Simulation summary

compound; space group; system; method; remark; substitution energy [eV]
ScAs3S6; P21/m; substitutional P impurity at the As site (site 1 of 3), 1 of 12 replaced; rVV10; doubtful: the cells may differ in a second way, such as a distortion that only some of them made, so their differences needn't come from the stated change; 0.21
CaZnGe; P63/mmc; Ni substituting for Zn, 1 in 8; PET-OMat-S (machine-learned potential); -; 0.22
YMnCo4; F-43m; substitutional Fe impurity at the Mn site, 1 of 4 replaced; hybrid DFT (HSE06); -; 0.07
NpAl4; C2/c; substitutional Ni impurity at the Al site (12-fold site), 1 of 24 replaced; BEEF-vdW; "not the ground state; doubtful: it includes the strain energy of another functional's geometry"; 0.56
thortveitite-type indium germanate; -; substitutional Ag impurity at the In site, 1 of 6 replaced; TM; doubtful: it includes the strain energy of another functional's geometry; 5.40
Nb3S4; P63/m; Sn substituting for Nb, 1 in 12; r2SCAN+rVV10; -; 3.73
NaInSb; P1; substitutional Te impurity at the Sb site (8-fold site), 1 of 12 replaced; SevenNet-l3i5+D3(BJ) (machine-learned potential); doubtful; -0.81
Zr2Co3Si5; C2/c; substitutional Al impurity at the Si site (site 1 of 3), 1 of 20 replaced; DFT (r2SCAN); -; 0.49
Pd3S8; R-3; substitutional P impurity at the S site (4-fold site), 1 of 24 replaced; SevenNet-l3i5 (machine-learned potential); -; -0.51
niobium diarsenide; C2/m; substitutional Ni impurity at the As site (8-fold site), 1 of 24 replaced; DFT (r2SCAN); -; 2.41
SrAu3Si2; P-1; Sn substituting for Si (6-fold site), 1 in 8; OFR2; doubtful: it includes the strain energy of another functional's geometry; -0.20
Mg3BN3; P4/mmm; Co substituting for B, 1 in 8; DFT (r2SCAN); -; 3.31
Mn5Si3-type Zr5Si3; P63/mcm; Mn substituting for Si, 1 in 12; MACE-MPA-0 (machine-learned potential); -; 2.73
Hf6O; R-3; substitutional Zr impurity at the Hf site, 1 of 24 replaced; N12; doubtful: it includes the strain energy of another functional's geometry; 0.02
La2ZnN2; I4/mmm; substitutional P impurity at the N site, 1 of 10 replaced; DFT (LDA); doubtful: it includes the strain energy of another functional's geometry; 1.31
ScOsGe; P-62m; substitutional Si impurity at the Ge site (next to 6 Os and 3 Sc), 1 of 9 replaced; DFT (r2SCAN); -; -1.33
MgNi2P2; I4/mmm; Fe substituting for Ni, 1 in 10; r2SCAN+rVV10; -; 0.55
orthorhombic beryllium silicon nitride; Pna21; substitutional Re impurity at the Si site, 1 of 8 replaced; SevenNet-l3i5 (machine-learned potential); -; 5.11
Mg2Pb3S5; C2/m; substitutional Bi impurity at the Mg site, 1 of 6 replaced; r2SCAN+rVV10; -; 3.02
Sb2AsSe2; C2/m; P substituting for Sb (3-fold site), 1 in 12; r2SCAN+rVV10; doubtful: it includes the strain energy of another functional's geometry; 0.50
Ag2ZnSiTe4; I-42m; substitutional Al impurity at the Si site, 1 of 5 replaced; r2SCAN+D3(BJ); doubtful: it includes the strain energy of another functional's geometry; -1.18
BaAg2Sb2; Cmme; substitutional Ca impurity at the Ba site, 1 of 6 replaced; r2SCAN+SOC; doubtful: it includes the strain energy of another functional's geometry; 1.05
TaMoN; P4/nmm; Sb substituting for Mo, 1 in 8; DFT (PBEsol); -; 2.82
Ta9Co2S6; P-62m; substitutional Fe impurity at the Co site, 1 of 4 replaced; DFT (r2SCAN); -; 0.48